DFT results

According to r²SCAN+rVV10, TMIn on the bare RuO2(110) surface (adsorbed without dissociation, 0.85/nm²) (remark: the slab's magnetism is unchecked; the slab's magnetism is probably much exaggerated; at best metastable, as a reacted form is lower in r2SCAN+rVV10) has a shortest C(adsorbate)-Ru(surface) bond length of 2.56 Å, a largest change in d(In–C) from the free to the adsorbed molecule of -0.030 Å and a largest change in d(C–H) from the free to the adsorbed molecule of 0.012 Å.